Calculated properties

We ran r²SCAN on a Ga atom (bonded to 5 O; to 4 O without the defect; 3.52 Å from the defect) at an O vacancy holding two H (charge 0; as two H on metals; the missing O was bonded to 2 In and 2 Zn; nearest metals Zn at 1.8 Å, Zn at 2.0 Å, In at 2.2 Å, Ga at 3.4 Å and Ga at 3.5 Å) in amorphous InGaZnO4 (cooled at 270 K/ps) (remark: such values missed their lab check; a learned potential made the glass; includes a lasting rearrangement of the glass; the sign means little, as η is near 1) and found that its C_Q(⁷¹Ga) is -14.0 MHz and its η (EFG) is 0.97.